Computed values

Calculations on interstitial B at the metastable form of the coincidence interface of C54 TiSi2(001) with N-terminated wurtzite AlN(000-1) (one solute atom per 0.79 nm², matched at 4:9 surface cells, rotated by 0.1°, AlN strained by 2.5% and 1.9%, with a the shortest axis and c the longest) with r²SCAN (remark: not checked against measurements; an idealized interface, with no sites tried inside the AlN; the clean interface may be only metastable; may not be fully relaxed; the conductor would break within itself first; the fracture surfaces are metastable) yield a free-surface segregation energy from an interstitial site in bulk TiSi₂ (negative if bound), solute on the TiSi₂ fracture surface of -1.20 eV.